Formula	Symmetry	Functional	Result
RbSb2	C2/m	HSE06 + SOC	thermoelectric power of the undoped crystal along its lowest-resistivity direction at 600 K -621 uV/K; thermoelectric power of the undoped crystal along its lowest-resistivity direction at 900 K -454 uV/K; undoped Seebeck coefficient along the second-best conducting direction at 600 K 129 uV/K; undoped Seebeck coefficient along the second-best conducting direction at 900 K 129 uV/K; thermopower S at 600 K (undoped, direction of third-highest electrical conductivity) 41 uV/K; thermopower S at 900 K (undoped, direction of third-highest electrical conductivity) 26 uV/K
NaZnF3	Pnma	DFT (r2SCAN)	static k value 9